PBE+D3(BJ) gives Ti substituting for Al in AlBNP (space group P-6m2) (1 in 9) a lattice constant a of 3.163 Å, a lattice constant c of 6.330 Å, a mean distance from the doped site to its 3 nearest neighbours of 1.883 Å and a change in volume per atom of -2.674 %.